WC run on MnRhPdGa (F-43m) (remark: doubtful: it includes the strain energy of another functional's geometry) finished: formation energy = -0.47 eV per atom
DFT-HSE06 run on Mn₆Te₅S (R3), uniaxial strain ∥ [11-20]: +1.6% finished: calculated band gap = 1.63 eV